Computed values

With SG4, we obtain for Al$_{2}$HgZn$_{3}$Ba$_{2}$Ge$_{2}$ in C2 (remark: doubtful: it includes the strain energy of another functional's geometry) an enthalpy of mixing ΔH$_{mix}$ from the Imm2 end members BaZn$_{2}$AlGe and BaHg$_{2}$AlGe of -13.09 meV atom⁻¹. With SG4, we obtain for AlHgZnBaGe in C2 (remark: doubtful: it includes the strain energy of another functional's geometry) an enthalpy of mixing ΔH$_{mix}$ from the Imm2 end members BaZn$_{2}$AlGe and BaHg$_{2}$AlGe of -23.94 meV atom⁻¹.